Compound; Symmetry; System; Functional; Remark; ΔHf [eV atom⁻¹]
WSSe; Cm; sheet, 1 layer; TPSS; doubtful: it includes the strain energy of another functional's geometry; -0.68